r2SCAN+rVV10 gives the band of the symmetric Ge-H stretch of GeH2 bonded to Ge and Si (one mode per cell) at the reacting site after the step Ge2H6(g) → Ge2H5* + H* (at neighbouring atoms of two dimers in one row (bare Si and bare Si)) on clean, 2×1-reconstructed (001) face of silicon (2.4 nm² cell) (remark: not checked against measurements; the product may have lower forms) an integrated IR absorption intensity per cell, polarised along the surface normal of 25 km/mol. r2SCAN+rVV10 predicts that a shorted capacitor of wurtzite Ga0.67Sc0.33N (0001) between Ru-ended RuAl(001) electrodes (8 cation planes thick, ordered alloy with zigzag chains of the rarer cation, CsCl-type RuAl strained to fit the film, single domain, at the interface that the polarization points toward) (remark: not checked against measurements; an interface reacted) has an interplanar distance from the film's interfacial cation layer to the nearest electrode plane of 1.93 angstrom, a rumpling of the electrode's first atomic plane of 0.23 angstrom, a Q_Bader/A of the electrode's nearer half of -0.65 e/nm², an average atoms-in-molecules (AIM) charge q(N) of the film's outermost nitrogen of -1.59 e and a maximum vertical offset Δz of the film's N from its outermost cations (positive toward the electrode) of 1.71 angstrom. RPBE gives an P atom replacing Ni at the coincident-lattice interface between orthorhombic Pnma NiSi(010) and TaN(0001) of WC structure type with Ta termination (one solute atom per 1.42 nm², matched at 5:19 surface cells, rotated by 7.4°, TaN strained by 3.5% and -3%) (remark: the same calculation in r2SCAN missed its lab check; an idealized interface, with no sites tried inside the TaN; the conductor would break within itself first) a Rice-Wang embrittlement energy per solute atom, signed negative for embrittlers and positive for cohesion enhancers, solute ending up on the TaN fracture surface of -2.05 eV. G0W0@ωB97X-D3(BJ)//ωB97X-D3(BJ) predicts that gaseous c-C4H2F4 (name: 3,3,4,4-tetrafluorocyclobutene) has a binding energy of occupied level 1 counted down from the HOMO, degenerate levels counted once of 12.0 eV, a binding energy of occupied level 2 counted down from the HOMO, degenerate levels counted once of 12.4 eV, a binding energy of occupied level 3 counted down from the HOMO, degenerate levels counted once of 13.5 eV, a binding energy of occupied level 4 counted down from the HOMO, degenerate levels counted once of 15.0 eV, a binding energy of occupied level 5 counted down from the HOMO, degenerate levels counted once of 15.1 eV and a binding energy of occupied level 6 counted down from the HOMO, degenerate levels counted once of 15.6 eV. hybrid DFT (HSE06) predicts that a Ga vacancy near the interface of HfO2 on GaN(0001) (4.2 Å into the GaN from interface 2, the N face, (000-1), of GaN against HfO2, at a site bonded to 4 N) (remark: one site in one model; this method missed its lab check) has an isotropic N-14 hyperfine coupling constant of the atom with the largest spin density, charge state 0 of 12.0 MHz. rev-vdW-DF2 predicts that the dissociation step Al(C5H7O2)* → Al* + C5H7O2* (C5H7O2 = acetylacetonate) on Rh(100) (acac: acetylacetonate) (remark: DFT didn't follow the whole path) has an Al-O bond length in the transition state (breaking bond) of 1.79 angstrom, a rigid-slab imaginary frequency at the first-order saddle point, given as a positive number of 116 1/cm, a net atomic Bader charges summed over the adsorbate in the transition state of 0.65 e and a zero-point vibrational energy correction to the forward reaction barrier of 0.00 eV. r2SCAN on HSE06 geometries predicts that Ga on Al's site next to interstitial O in alpha-Al2O3 in R-3c (charge +1, spin 1/2, about C1 symmetry, nucleus: O with 3 Al at 1.87 to 2.01 Å and 1 Ga at 2.06 Å, 3.39 Å from the atom with the most spin) has an electric quadrupole interaction constant eQV_zz/h of O-17 of 2.41 MHz and a Voronoi spin population of the atom of 0.037 electrons. rev-vdW-DF2 gives an ordered monolayer of the thiol C2H6S (R-SH → RS* + H*, R = ethyl, H* on a surface anion) on bare GaN(10-10) (4.06 molecules per nm², 2 per cell) (remark: this kind of calculation missed its lab check) a coating thickness t (highest atom of the surface before coating to highest atom of the monolayer, H ignored) of 3.5 angstrom. PBEsol on HSE06 geometries gives Sr on the Zr site in m-zirconia (charge -1, spin 1/2, about C1 symmetry, nucleus: Zr with 7 O at 2.05 to 2.25 Å, 3.14 Å from the atom with the most spin) (remark: this charge is never the stable one; the isotropic part is numerically unsure by about 3 MHz; the isotropic part lacks core polarization) an a_iso(⁹¹Zr) of 4.08 MHz. rev-vdW-DF2 predicts that the step HCHO* → HCO* + H* on hfac-precovered Ru(0001) (1.3 hfac/nm²) (1.59 nm² cell, hfac: hexafluoroacetylacetonate) has a C-H bond length in the transition state (breaking bond) of 1.52 angstrom, a rigid-slab imaginary frequency at the first-order saddle point, given as a positive number of 673 1/cm, a net atomic Bader charges summed over the adsorbate in the transition state of -0.53 e and a zero-point vibrational energy correction to the forward reaction barrier of -0.15 eV. RPBE//r2SCAN+rVV10 predicts that the reaction Hf* + 4 Cl* + 2 CH3COOH(g) → Hf vacancy + HfCl2(CH3COO)2(g) + 2 HCl(g) at a top Hf atom (originally bonded to 4 O and 3 Cl) on chlorinated m-HfO2(-111) with 9.2 Cl/nm² (1.31 nm² cell) (remark: r2SCAN+rVV10 missed its lab check on which materials etch; includes the strain of a crowded layer; may include a rearrangement of the surface) has an overall reaction energy per atom removed of -2.20 eV. HSE06 on r2SCAN geometries gives an H atom (neighbours Ga at 1.68 Å (which has 4 O), Zn at 1.86 Å (4 O); nearest O at 2.44 and 2.47 Å) at interstitial H (charge -1; as H on metal; nearest metals Ga at 1.7 Å, Zn at 1.9 Å, Zn at 2.6 Å, Ga at 3.1 Å and Ga at 3.3 Å) in amorphous indium gallium zinc oxide with an atomic ratio of In:Ga:Zn = 1:4:1 (remark: such values missed their lab check, which had only other elements; a learned potential made the glass; usually not the lowest form at this charge) a ²H C_Q of 0.043 MHz and a η (EFG) of 0.55. r2SCAN with semicore states gives an O atom (bonded to 1 Ga and 3 Zn at 1.82 to 2.08 Å) in amorphous indium gallium zinc oxide with an atomic ratio of In:Ga:Zn = 1:1:4 (defect-free, quenched sample 5) (remark: such values missed their lab check; a learned potential made the glass) a ¹⁷O C_Q of -2.54 MHz. r2SCAN on HSE06 geometries gives Cr on the Ga site in gallium arsenide (charge 0, spin 3/2, about C3v symmetry, nucleus: As with 4 Ga at 2.45 to 2.46 Å, 6.18 Å from the atom with the most spin, mean of 6 alike) (remark: rough, as it's sensitive to the k-mesh) an eQV_zz/h at the ⁷⁵As nucleus of -9.15 MHz. TASK gives B on Si's site with added H near the interface of SiO2 on Si0.75Ge0.25(001) strained to Si (3.5 Å into the Si0.75Ge0.25 from interface 1) (remark: one site in one model; one charge is only metastable; the same calculation in HSE06 missed its lab check) an E(0/-1) − E_V, with E_V of Si0.75Ge0.25 of 0.88 eV. LAK with a full core hole on r2SCAN geometries predicts that an O atom (neighbours Ga at 1.89 Å (which has 4 O), Ga at 1.90 Å (4 O), Zn at 2.07 Å (4 O)) in amorphous ternary oxide containing gallium and zinc in a mole ratio of 1 to 2 (defect-free, quenched sample 7, 1 eV broadening, energy scale calibrated to ZnO's measured peak) (remark: such values missed their lab check; a learned potential made the glass) has an oxygen K-edge XAS onset (0.25 Mb cross-section threshold) of 532.46 eV, a center of mass of the O K-edge XAS spectrum between 528 and 548 eV of 538.46 eV, a 1st peak energy in O K-XANES (of 4 peaks) of 534.2 eV, an absorption peak position E_peak at the O K edge (peak 2 of 4) of 536.8 eV, an O K-edge photoabsorption peak location (no. 3 of 4) of 539.5 eV and an oxygen K-edge absorption peak energy (4th of 4 peaks) of 546.8 eV.